Simulation summary

A neutral Ga vacancy (3-fold site) in Sr5Ga9 (C2/m, #12) (Sr-rich environment, 42 atoms per supercell) was studied in r2SCAN+rVV10, where its formation enthalpy equals 1.14 eV.
A neutral Mg-on-Ga antisite in Mg2Co3Ga (R-3m) (24-atom cell) was studied in r2SCAN, where its average DOS within approximately ±0.4 eV of the Fermi level equals 0.461 states/eV per atom, its near-EF spin polarization equals -26.82 %, its total magnetic moment per cell equals 16.42 μB and its maximum local spin moment equals 1.594 μB.
Within PBEsol, the (10-10) facet of Ti6MnP2 (P-62m, #189) (17.6 Å thick) is found to have a surface formation energy of 2.02 J m⁻².
Within PBEsol, Mo substituting for Zr in rock-salt ZrC (Fm-3m) (1 in 16) is found to have a ΔE_sub of 1.85 eV.
Within HSE06, the (110) facet of PdAu3Al (C2/m, #12) (11.4 Å thick) is found to have a calculated electronic band gap of 0.00 eV.
Within r2SCAN, the (110) surface of RuRhAlSi (F-43m) (10.4 Å film) is found to have a surface formation energy of 1.66 J m⁻².
Within WC, Li3SrTa4O12 (Im-3, #204) is found to have an average DOS within approximately ±0.4 eV of the Fermi level of 0.137 states/eV per atom.
Within r2SCAN, a slab cut parallel to the (100) plane of CaAl2Te4 (slab thickness of about 12 Å, indexed in the ordered cell, Te atoms nearest the surface replaced with S) is found to have a valence band maximum below the vacuum level of 6.08 eV.
Zr6MnInBi (P-6, #174) was studied in HSE06, where its average DOS within approximately ±0.4 eV of the Fermi level equals 0.738 states/eV per atom.
Within r2SCAN+rVV10, the (100) facet of ordered Cd0.6Zn0.4S0.4Te0.6 (Imm2, #44) (6.4 Å thick) (remark: doubtful: it includes the strain energy of another functional's geometry) is found to have a surface formation energy of 0.46 J m⁻².
A sheet of Nb2Sn3S6Se4 (Cm) (1 layer) was studied in rev-vdW-DF2 (remark: doubtful: it includes the strain energy of another functional's geometry), where its formation energy from the elements equals -0.56 eV atom⁻¹.
Within PBEsol, CsFeS2O8 (P-3, #147) (remark: not the ground state) is found to have a stiffness matrix element C13 of 15.80 GPa, a stiffness matrix element C33 of 32.43 GPa, a stiffness matrix element C44 of 16.86 GPa, a maximum local spin moment of 3.952 μB and a Voigt-Reuss-Hill Poisson ratio ν_VRH of 0.195.